DFT results

With DD-r2SCAN, we obtain for Ti on Zr's site in monoclinic ZrO2 (P21/c) (in its lowest form at each charge) (remark: not checked against measurements) an E(-1/0) - E_VBM of 4.07 eV, a pressure coefficient of the (0/-1) transition level relative to the valence band maximum of 26 meV/GPa and a pressure derivative of the (0/-1) level depth below the conduction-band minimum of -25 meV/GPa. With r2SCAN with HSE06 band edges, we obtain for Ga on Ce's site in ceria (CeO2) (Fm-3m) (remark: r2SCAN misplaces the host's 4f levels; the host's gap may be too narrow; the carriers probably lie mostly on the host's atoms; this method missed its lab check) an E(+2/+3) - E_VBM of 0.56 eV, an E_CBM - E(+2/+3) of 3.07 eV, an E(+1/+2) - E_VBM of 0.98 eV, an E_CBM - E(+1/+2) of 2.65 eV, an E(-1/+1) - E_VBM of 1.47 eV and an E_CBM - E(-1/+1) of 2.16 eV.